[Ba(H<sub>2</sub>SiO<sub>4</sub>)(H<sub>2</sub>O)<sub>8</sub>] (solvent: water), distorted capped square antiprismatic, singlet, ligand bound by 1 O, protonated at O ×2; ligand, in any protonation state: silicate
functional: ωB97M-V/SMD//B3LYP-D4 with no outer waters
net atomic charge of barium from intrinsic atomic orbitals: 1.83 e
IAO-derived net charge of bound H<sub>2</sub>SiO<sub>4</sub>: -1.60 e
mean q<sub>IAO</sub> per H₂O ligand: -0.03 e
q<sub>IAO</sub>(most positive H): 0.423 e